{"compound": "rhombohedral Ni3S2(10-11)/cubic InP(110)", "method": "r²SCAN+rVV10", "shortest distance across [Å]": 2.24, "interface dipole [eV]": 0.00940}
{"compound": "cubic Ag(111)/cubic HfO2(110), lattice match 2", "method": "r²SCAN+rVV10", "shortest distance across [Å]": 2.43, "interface dipole [eV]": 0.932}